DFT results

Sr₄Te₃ (R3̄m), at 0.5 GPa; DFT-PBEsol (remark: without LO-TO splitting); highest zone-center phonon frequency: 152 cm⁻¹
GeLaNi (I4₁md); PET-OMat-S (machine-learned potential) (remark: without LO-TO splitting); highest zone-center phonon frequency: 230 cm⁻¹
AlIn₄P₅ (Imm2); DFT-r2SCAN (remark: without LO-TO splitting); highest zone-center phonon frequency: 417 cm⁻¹
rock-salt lead selenide, applied [110]–[001] shear of +6.75%; r2SCAN+rVV10 (remark: without LO-TO splitting); highest zone-center phonon frequency: 57 cm⁻¹ [experiment: unstrained PbSe (Fm-3m): zone-centre TO phonon = 44 cm⁻¹ (300 K)]
Sr2IrRuFe2Si4 (C222); DFT-r2SCAN (remark: without LO-TO splitting); highest zone-center phonon frequency: 422 cm⁻¹
Cr2FeAl (Pmmm), +1.2% biaxial strain in the (001) plane; DFT-PBEsol (remark: doubtful; without LO-TO splitting); highest zone-center phonon frequency: 438 cm⁻¹
Cd₂Se₇Zn₅ (R3m); DFT-r2SCAN (remark: without LO-TO splitting); highest zone-center phonon frequency: 240 cm⁻¹
Hg₃Se₄Zn (Amm2); DFT (LDA) (remark: without LO-TO splitting); highest zone-center phonon frequency: 199 cm⁻¹
Al₂LaSi₂ (P3̄m1), ε_biax = +3% in the (0001) plane; DFT-r2SCAN (remark: without LO-TO splitting); highest zone-center phonon frequency: 348 cm⁻¹
Mo₃S₂Se₄ (P3̄m1); BEEF-vdW (remark: without LO-TO splitting); highest zone-center phonon frequency: 381 cm⁻¹
AsO₈V₂Y (I4̄m2); DFT-r2SCAN (remark: without LO-TO splitting); highest zone-center phonon frequency: 932 cm⁻¹
AgGeHgNaSSe₃ (P1); DFT-r2SCAN (remark: without LO-TO splitting); highest zone-center phonon frequency: 364 cm⁻¹